DFT-PBEsol run on tetragonal NiIrCu6 [No. 123], -1% isotropic strain within the (001) plane finished: volume = 11.6 Å³ per atom
HSE06+D3 run on triclinic C9H7N3OSe [No. 2] finished: calculated band gap = 2.99 eV
CHGNet 0.3.0 (machine-learned potential) run on orthorhombic Gd2B3C2 [No. 65], under uniaxial strain of +1.5% in the [001] direction finished: energy relative to the unstrained cell = 1.262 meV/atom, uniaxial stress, positive in tension = 2.302 GPa
DFT-r2SCAN run on cubic InAt [No. 225] finished: bulk modulus = 15 GPa
PBEsol+D3 run on monoclinic GaSb3P3As [No. 6] finished: density of states within about 0.2 eV of the Fermi level = 0.278 states/eV per atom
DFT-r2SCAN run on Sn2ZrS6, two-dimensional crystal finished: electron affinity = 5.66 eV
ωB97X run on rhombohedral BaBi2Al2O7 [No. 155] finished: calculated smallest direct gap = 9.425 eV
r²SCAN+D3(BJ) run on triclinic C6H4F4Br2N2 [No. 2] (remark: doubtful) finished: mean electron effective mass = 5.61 electron masses